First-principles data

Q: What does HSE06 give for the complex formed by a substitutional Al impurity at the Zr site and a substitutional Ti impurity at the Hf site (AlZr–TiHf) in ordered Hf$_{0.5}$Zr$_{0.5}$O$_{2}$ [Pc] (polar orthorhombic phase, Hf and Zr in alternate (001) planes, charge 0, spin 1/2, about C1 symmetry, nucleus: O with 1 Al at 1.97 Å, 1 Hf at 2.31 Å and 1 Zr at 2.46 Å, with the most spin) (remark: a lower, rearranged state exists)?
A: The isotropic ¹⁷O HFCC is -51.6 MHz, the ¹⁷O dipolar hyperfine coupling T (A∥ = a$_{iso}$ + 2T) is -126 MHz, the eQV_zz/h at the ¹⁷O nucleus is -13.6 MHz, the η is 0.28, the atomic spin population (Voronoi partitioning) is 0.844 electrons and the PAW-sphere s spin population of the atom is 0.013 electrons.

Q: What does PBEsol on HSE06 geometries give for the complex formed by a substitutional Ga impurity at the Al site and a substitutional La impurity at the Al site (GaAl–LaAl) in α-alumina [R$\bar{3}$c] (charge +1, spin 1/2, about C1 symmetry, nucleus: O with 3 Al at 1.87 to 2.00 Å and 1 O at 2.13 Å, with the most spin)?
A: The isotropic ¹⁷O HFCC is -29.8 MHz, the ¹⁷O dipolar hyperfine coupling T (A∥ = a$_{iso}$ + 2T) is -68.9 MHz, the eQV_zz/h at the ¹⁷O nucleus is -5.87 MHz and the atomic spin population (Voronoi partitioning) is 0.430 electrons.

Q: What does r2SCAN on HSE06 geometries give for a substitutional Pt impurity at the Zr site (PtZr) in baddeleyite (zirconia) (charge -1, spin 1/2, about C1 symmetry, nucleus: O with 2 Zr at 1.99 to 2.07 Å and 1 Pt at 2.28 Å, 2.28 Å from the atom with the most spin) (remark: this charge is never the stable one; in a test radical the isotropic part was over 25% off the all-electron value)?
A: The isotropic ¹⁷O HFCC is -115 MHz and the ¹⁷O dipolar hyperfine coupling T (A∥ = a$_{iso}$ + 2T) is -18.6 MHz.

Q: What does PBEsol on HSE06 geometries give for the complex formed by a substitutional La impurity at the Hf site and a substitutional S impurity at the O site (LaHf–SO) in monoclinic hafnium oxide (charge 0, spin 1/2, on the O site with 3 Hf at a mean 2.08 Å, about C1 symmetry, nucleus: O with 3 Hf at 2.10 to 2.15 Å, 2.55 Å from the atom with the most spin) (remark: this charge is never the stable one)?
A: The isotropic ¹⁷O HFCC is -8.63 MHz, the ¹⁷O dipolar hyperfine coupling T (A∥ = a$_{iso}$ + 2T) is -8.05 MHz and the atomic spin population (Voronoi partitioning) is 0.052 electrons.